Simulation summary

Q: What does B3LYP-D4/C-PCM give for the second intermediate in the aqueous cleavage of the Ga-N bond of Ga(OH)2(H2O)-NHGa(OH)2(H2O) (a cluster model of GaN) by HF2⁻ with NH4⁺ (3 further explicit waters, etchant at 1 mol/L, its parts already together, a path on which the metal first binds the new group; at this point: with the bond whole and a new group other than water on the metal)?
A: The Ga-N distance (bond to the leaving group) is 1.983 Å.

Task: estimate the LC-ωPBE-D3(BJ)/SMD//B3LYP-D4 result for the aqueous cleavage of the Ge-O bond of Ge(OH)3-OSiH3 (a cluster model of SiGe's oxide) by OH⁻ (3 further explicit waters, etchant at 1 mol/L, associative path) (remark: this method missed its lab check).
Answer: Gibbs energy barrier at 25 °C (largest rise from the reactants or any minimum reached first) 30.4 kJ/mol and log10 of the Eyring rate per bond in s⁻¹ (25 °C, 1 mol/L of etchant) 7.5

Q: What does rev-vdW-DF2 give for HCl(ads) on CoAl(110) with Al/Co termination (remark: this method missed its lab check)?
A: The adsorption energy (negative if bound) is -0.26 eV.

Task: estimate the transition-state theory on rev-vdW-DF2//r2SCAN+rVV10 result for the reaction Si-H* + HfCl4 → Si-Cl* + HfHCl3 on (2×1)-reconstructed Si0.5Ge0.5(100) with each dimer atom capped by one H (1.22 nm² cell, gas at 10 Pa) (remark: this method missed its lab check on sticking probabilities; one random arrangement of the alloy).
Answer: log10 of the net rate per site in s⁻¹, ignoring competing reactions (150 °C) -8.8, log10 of the net rate per site in s⁻¹, ignoring competing reactions (250 °C) -7.2, log10 of the net rate per site in s⁻¹, ignoring competing reactions (350 °C) -6.1 and log10 of the net rate per site in s⁻¹, ignoring competing reactions (450 °C) -5.2

Task: estimate the harmonic transition-state theory on optB88-vdW//rev-vdW-DF2 result for the reaction Al(CH3)3Cl* + NiCl* → Al(CH3)2Cl* + Ni(CH3)Cl* on the Al/Ni-terminated NiAl(110) surface (remark: the same calculation in rev-vdW-DF2 missed its lab check on barriers; the path may rise further; only an estimate, as no saddle converged).
Answer: log10 of the forward rate constant in s⁻¹ (200 °C, per site at unit coverages) 9.4, log10 of the forward rate constant in s⁻¹ (300 °C, per site at unit coverages) 10.1, log10 of the forward rate constant in s⁻¹ (400 °C, per site at unit coverages) 10.5 and log10 of the backward rate constant in s⁻¹ (300 °C, per site at unit coverages) 2.9

Task: estimate the r2SCAN+rVV10 on rescaled rev-vdW-DF2 geometries result for N diffusion into the Al/Ir-terminated IrAl(110) surface (2.0 N atoms/nm², from its most stable site on the surface to that up to 2.15 Å deep) (remark: not checked against measurements).
Answer: overall barrier (without zero-point energy) 2.43 eV

Task: estimate the PBE0-D3(BJ)/SMD//B3LYP-D4 result for B–F hydrolysis of [B(OH)3-F]⁻ (aq, HF-assisted) (3 further explicit waters, etchant at 1 mol/L, a second alternative to the lowest path found, dissociative path) (remark: this method missed its lab check).
Answer: Gibbs energy barrier at 25 °C (largest rise from the reactants or any minimum reached first) 37.5 kJ/mol

Q: What does r2SCAN-D4//ωB97X-D3(BJ) give for the gas-phase reaction CH3C(O)OH + Si(NH2)4 → NH3 + Si(NH2)3(OC(O)(CH3)) (second reactant: a molecular model of an amino group; surface modeled: silicon nitride) (remark: not checked against measurements)?
A: The activation enthalpy at 298 K (from separated reactants, singlet path) is -28.8 kJ/mol.

Task: estimate the r²SCAN result for an O atom (bonded to 3 Zn; 2.89 Å from the defect) at an O vacancy (charge 0; the missing O was bonded to 1 Ga and 3 Zn; nearest metals Zn at 1.5 Å, Ga at 1.5 Å, Zn at 2.0 Å, Zn at 2.3 Å and Zn at 3.4 Å) in amorphous phase of In-Ga-Zn-O with 1:3:6 cation stoichiometry (remark: not checked against measurements; a learned potential made the glass; with the core hole its sign may differ).
Answer: initial-state O 1s binding-energy shift (relative to its element's mean in the defect-free film) -0.39 eV and initial-state O 1s binding-energy shift (relative to the same atom without the defect) -0.06 eV

Task: estimate the optB88-vdW//rev-vdW-DF2 result for the decomposition of surface-bound Mo(CH3)Cl2 to surface-bound Mo(CH3)Cl and chlorine adatom on Mo(110) (remark: this method puts whole depositions too far uphill).
Answer: reaction energy (each species adsorbed separately) -0.86 eV

Task: estimate the PBE0-D3(BJ)//ωB97X-D3(BJ) result for the gas-phase dissociative electron attachment e⁻ + TiCl3(OSiMe3) → TiCl3 + OSiMe3⁻ (remark: not checked against measurements).
Answer: thermochemical threshold energy at 0 K 1.95 eV

Q: What does r2SCAN-D4//PBE0-D3(BJ) give for the gas-phase reaction NiCl2(OMe2) → NiCl2 + Me2O (remark: this method missed its lab check)?
A: The bond dissociation enthalpy at 298 K is 79.2 kJ/mol.

Q: What does B2GP-PLYP-D3(BJ)//ωB97X-D3(BJ) give for the gas-phase dissociative electron attachment e⁻ + SnH2Et → SnHEt + H⁻ (remark: not checked against measurements)?
A: The thermochemical threshold energy at 0 K is 1.41 eV.

Q: What does HSE give for wurtzite-type Al0.67Sc0.33N substituted with zinc on 12.5% of the cation sites and compensating nitrogen vacancies on 4.17% of the nitrogen sites (stress-free, one quasi-random Al26Sc16Zn6N46 cell, single domain) (remark: not checked against measurements)?
A: The elastic constant C11 is 266 GPa, the elastic constant C12 is 135 GPa, the elastic constant C13 is 118 GPa, the elastic constant C33 is 179 GPa and the elastic constant C44 is 94 GPa.

Q: What does transition-state theory on optB88-vdW//r2SCAN+rVV10 give for the reaction O-[C4H12NSi]* + HfCl4 → O-HfCl3* + [C4H12NSi]Cl at a full inhibitor layer of bis(dimethylamino)dimethylsilane (bound by SiMe2(NMe2)2 + H* → SiC4H12N* + C2H7N; 2.0 per nm²) on β-Si3N4(0001) with surface group densities of 6.0 nm⁻² (OH) and 6.0 nm⁻² (NH) (1.50 nm² cell, gas at 10 Pa) (remark: not checked against measurements; the slab has a lower form; with estimated vibrations)?
A: The log10 of the net rate per site in s⁻¹, ignoring competing reactions (150 °C) is -19.5, the log10 of the net rate per site in s⁻¹, ignoring competing reactions (250 °C) is -16.0 and the log10 of the net rate per site in s⁻¹, ignoring competing reactions (350 °C) is -13.6.

Task: estimate the GGA-PBEsol result for Si:ZrO2, tetragonal P42/nmc, 12.5% cation-site substitution, dopants ordered into adjacent cation planes in turn perpendicular to the polar-phase b axis (stress-free, Zr28Si4O64 cell) (remark: the same calculation in r2SCAN+rVV10 missed its lab check).
Answer: mean static permittivity (at fixed strain) 30.2, lowest principal static permittivity (at fixed strain) 27.3, middle principal static permittivity (at fixed strain) 28.7 and highest principal static permittivity (at fixed strain) 34.5